First-principles data

Al$_3$CuNi (No. 63) was studied in MACE-MPA-0 (machine-learned potential), where its highest Γ-point phonon frequency of the simulation cell equals 334.8 cm-1.

the Ca$_2$FP(010) surface (No. 59) (4.2 Å slab) was studied in DFT (r2SCAN), where its conduction band minimum below the vacuum level equals 1.75 eV.

Within TASK, CdMgS$_2$ (No. 8) (remark: doubtful: the differences between the cells may be largely numerical noise or rounding) is found to have an electron band mass of 0.31 m₀.

Ni6Ga8Al (R-3) was studied in DFT (PBEsol), where its min. optical phonon freq. at Γ (imag. as negative) equals 89.02 cm-1.

Within SCAN+rVV10, Pt$_2$SSe$_5$Sn (No. 156) is found to have a theoretical largest spacing between adjacent energy levels near the Fermi level of 0.254 eV and a theoretical HOMO-LUMO gap of 0.254 eV.

Within DFT (PBEsol), a neutral iron monovacancy (V$_\text{Fe}$) in FeLaO$_6$SnSr (No. 7) (40-atom host supercell) (remark: not the ground state) is found to have a max. atomic spin moment m$_s$ of 3.076 Bohr magnetons.

A titanium dopant on a hafnium site (Ti$_\text{Hf}$) in C$_5$HfNb$_3$W (No. 160) (1-in-4 replacement) was studied in r2SCAN+D3(BJ)-ATM+SOC (remark: doubtful: it includes the strain energy of another functional's geometry), where its ΔE$_{sub}$ equals 0.13 eV.

The (010) surface plane of Sr₂HfBiO₆ (P2₁/c) (6.0 Å thick) was studied in r2SCAN+rVV10, where its surface energy σ equals 1.21 J/m2.

Within DFT (PBEsol), SrGa2Te4 (Cccm) is found to have a formation enthalpy of -0.73 eV per atom.

Within DFT (r2SCAN), the Co$_4$In$_5$Ni(110) surface (No. 123) (6.5 Å slab) is found to have a net magnetization of 0.69 μ_B/atom.

A two-dimensional (2D) nanosheet of S$_8$TaZr$_3$ (No. 166) (thickness of 2 layers) was studied in DFT (PBEsol), where its N(E) within ~0.2 eV of E$_F$ equals 0.356 states/eV per atom.

BaCaCdAs2 (Cmc21) was studied in hybrid DFT (HSE06), where its length of lattice vector a equals 4.462 Å, its b-axis length equals 17.83 Å, its lattice constant c equals 7.173 Å, its theoretical density equals 5.116 g/cm3, its nearest-neighbor distance averaged over all atoms equals 2.892 Å and its closest atom–atom distance equals 2.696 Å.

Within hybrid DFT (HSE06), Ba4Ti3O10 (Fmm2) is found to have a theoretical largest spacing between adjacent energy levels near the Fermi level of 3.942 eV and a theoretical HOMO-LUMO gap of 3.942 eV.

Ge$_2$Si$_2$Y$_3$ (No. 12) was studied in PET-OMat-S (machine-learned potential), where its volume per atom equals 21.3 Å3/atom.

Within hybrid DFT (HSE06), an iron dopant on a nickel site (Fe$_\text{Ni}$) in nickel monogermanide (No. 129) (1-in-16 replacement) is found to have a N(E) within ~0.4 eV of E$_F$ of 0.181 states/eV per atom.

The (001) surface of CrAl2 (I41/amd) (17.3 Å film) was studied in optB86b-vdW (remark: doubtful: it includes the strain energy of another functional's geometry), where its surface energy σ equals 1.85 J/m2.

the Co$_4$CuTi$_5$(110) surface (No. 123) (8.3 Å slab) was studied in PET-OMat-S (machine-learned potential), where its surface energy σ equals 1.62 J/m2.

Within DFT (r2SCAN), a neutral titanium monovacancy (V$_\text{Ti}$) in Al$_2$BaO$_8$Ti$_2$ (No. 147) (26-atom host supercell) is found to have a net magnetic moment of the simulation cell (spin only) of 4 Bohr magnetons and a max. atomic spin moment m$_s$ of 0.863 Bohr magnetons.

A neutral P vacancy (7-fold site) in U2Ni12P7 (P-6) (42-atom cell) was studied in DFT (PBEsol) (remark: doubtful), where its N(E) within ~0.4 eV of E$_F$ equals 1.018 states/eV per atom and its net magnetic moment of the simulation cell (spin only) equals 8.07 Bohr magnetons.

Within DFT (r2SCAN), Ba2SrRu3O9 (R-3m) is found to have a theoretical density of 6.671 g/cm3, a nearest-neighbor distance averaged over all atoms of 2.156 Å, a length of lattice vector a of 5.695 Å, a lattice constant c of 21.52 Å, a mean interatomic distance between barium and its 12 nearest neighbouring atoms of 2.907 Å and a mean interatomic distance between strontium and its 12 nearest neighbouring atoms of 2.866 Å.

Cu$_3$SSe$_3$V (No. 160) was studied in DFT (PBEsol), where its hole effective mass (harmonic mean over directions) equals 0.528 m₀ and its ΔE$_{mix}$ vs. P-43m Cu$_3$VSe$_4$ and P-43m Cu$_3$VS$_4$ equals -2.339 meV/atom.

Ba$_2$SnTe$_3$ (No. 164) was studied in DFT (PBEsol), where its formation enthalpy equals -1.25 eV per atom.

A neutral native oxygen interstitial (O$_\text{i}$) in calcium metatantalate (No. 12) (36-site supercell, all Δμ = 0 relative to the elemental phases) was studied in r2SCAN+D3(BJ), where its formation energy E$_f$ equals 0.83 eV.

Within DFT (r2SCAN), a gallium dopant on an indium site (Ga$_\text{In}$) in AISe (No. 166) (1-in-7 replacement) is found to have a length of lattice vector a of 3.940 Å, a lattice constant c of 19.87 Å, an average distance from the dopant site to its 6 nearest neighbors of 2.658 Å and a volumetric strain based on volume per atom of -1.382 %.